r2SCAN+rVV10 gives C₆H₄BF₃O₂ (trifluorophenylboronic acid) (P1̄) an elastic tensor component C11 of 17.5 GPa, an elastic tensor component C12 of 12.1 GPa, an elastic tensor component C13 of 13.0 GPa, an elastic tensor component C22 of 36.5 GPa, an elastic tensor component C23 of 1.9 GPa and an elastic tensor component C33 of 42.2 GPa.
DFT (r2SCAN) gives V6FeRh (Cmmm) an elastic tensor component C44 of 125 GPa, an elastic tensor component C55 of 59.6 GPa and an elastic tensor component C66 of 55.2 GPa.
r2SCAN+U gives Tutton salt Cs₂Mn(SeO₄)₂·6H₂O an elastic tensor component C44 of 7.9 GPa, an elastic tensor component C55 of 11.5 GPa, an elastic tensor component C66 of 4.4 GPa, an elastic tensor component C15 of -5.6 GPa, an elastic tensor component C25 of 0.4 GPa and an elastic tensor component C35 of -3.7 GPa.
r2SCAN+rVV10 predicts that CaY2ScBi4 (P2/m) has an elastic tensor component C46 of 18.8 GPa.
DFT (r2SCAN) gives CrRuAs (Pnma) an elastic tensor component C44 of 83.6 GPa, an elastic tensor component C55 of 98.5 GPa and an elastic tensor component C66 of 79.7 GPa.
DFT (r2SCAN) gives Cu₂AgTeS (P2₁/m) an elastic tensor component C46 of 0.5 GPa.
DFT (r2SCAN) predicts that La₂O₄ (C2/m) has an elastic tensor component C44 of 69.3 GPa, an elastic tensor component C55 of 63.7 GPa, an elastic tensor component C66 of 55.1 GPa, an elastic tensor component C15 of 12.5 GPa, an elastic tensor component C25 of -0.3 GPa and an elastic tensor component C35 of 21.7 GPa.
DFT (r2SCAN) gives Al₂Ag₄La₃ (C2/m) an elastic tensor component C11 of 84.9 GPa, an elastic tensor component C12 of 54.8 GPa, an elastic tensor component C13 of 49.1 GPa, an elastic tensor component C22 of 115 GPa, an elastic tensor component C23 of 46.7 GPa and an elastic tensor component C33 of 84.6 GPa.
r2SCAN+U predicts that BaMnB₂O₆ (R3̄) has an elastic tensor component C15 of -19.5 GPa.
r2SCAN+U gives CrIn₂F₅ (P1̄) an elastic tensor component C24 of -0.7 GPa, an elastic tensor component C25 of -0.8 GPa, an elastic tensor component C26 of -13.9 GPa, an elastic tensor component C34 of -1.8 GPa, an elastic tensor component C35 of 0.1 GPa and an elastic tensor component C36 of 3.1 GPa.
DFT (r2SCAN) gives Sr2Pt2Zn15 (R-3m) an elastic tensor component C11 of 152 GPa, an elastic tensor component C12 of 55.4 GPa, an elastic tensor component C13 of 46.2 GPa, an elastic tensor component C33 of 132 GPa, an elastic tensor component C44 of 27.6 GPa and an elastic tensor component C14 of -0.2 GPa.
r2SCAN+rVV10 gives Ga₂CaI₆ (R3) an elastic tensor component C11 of 25.2 GPa, an elastic tensor component C12 of 6.6 GPa, an elastic tensor component C13 of 4.0 GPa, an elastic tensor component C33 of 18.6 GPa, an elastic tensor component C44 of 5.3 GPa and an elastic tensor component C14 of 0.0 GPa.
DFT (r2SCAN) predicts that Pt₂Rh₂Ru (Immm) has an elastic tensor component C11 of 521 GPa, an elastic tensor component C12 of 210 GPa, an elastic tensor component C13 of 157 GPa, an elastic tensor component C22 of 442 GPa, an elastic tensor component C23 of 222 GPa and an elastic tensor component C33 of 460 GPa.
DFT (r2SCAN) predicts that Pt₃Ni₄ (Immm) has an elastic tensor component C11 of 362 GPa, an elastic tensor component C12 of 187 GPa, an elastic tensor component C13 of 150 GPa, an elastic tensor component C22 of 285 GPa, an elastic tensor component C23 of 194 GPa and an elastic tensor component C33 of 377 GPa.
DFT (r2SCAN) gives CaAu2Zn2 (I4/mmm) an elastic tensor component C11 of 81.0 GPa, an elastic tensor component C12 of 68.0 GPa, an elastic tensor component C13 of 77.2 GPa, an elastic tensor component C33 of 132 GPa, an elastic tensor component C44 of 21.7 GPa and an elastic tensor component C66 of 20.8 GPa.
r2SCAN+U+rVV10 gives InVBF₆ (P1) an elastic tensor component C11 of 37.8 GPa, an elastic tensor component C12 of 20.5 GPa, an elastic tensor component C13 of 9.5 GPa, an elastic tensor component C22 of 38.5 GPa, an elastic tensor component C23 of 12.4 GPa and an elastic tensor component C33 of 10.0 GPa.